## InAl2P2Bi [Cm, monoclinic]
TPSSh results
theoretical smallest direct gap: 1.166 eV

## Ru2Si3 [P6_3/mmc, hexagonal]
HSE06 hybrid DFT results
theoretical band gap: 0.00 eV
experimental value: Ru2Si3 (orthorhombic, Pbcn): band gap = 1.04 eV (single crystal)

## Al3Rh2 [P-3m1]
PET-OMat-S (machine-learned potential) results
formation energy: -0.83 eV/atom

## Bi2Ge2O7 [C2/m, monoclinic], at 12 GPa
DSH results
theoretical smallest direct gap: 4.163 eV

## In4P3Sb [Pmm2]
PET-MAD-S 1.6 (machine-learned potential) results
shear modulus (Hill average): 27.16 GPa
Young's modulus (Hill average): 70.51 GPa
Poisson's ratio (Hill average): 0.298
Vickers hardness (empirical estimate): 4.102 GPa
longitudinal speed of sound in a polycrystal: 4.327 km/s
transverse speed of sound in a polycrystal: 2.322 km/s

## GeSn2 [P3m1], +1.5% uniaxial strain along [0001]
r2SCAN meta-GGA results
mean transverse strain: -0.322 %

## Zr4InC2Se [P-6m2]
SevenNet-0 (machine-learned potential) results
formation energy: -0.97 eV/atom

## CaPb2F6 [Immm, orthorhombic]
DFT (PBEsol) results
static dielectric constant: 19.1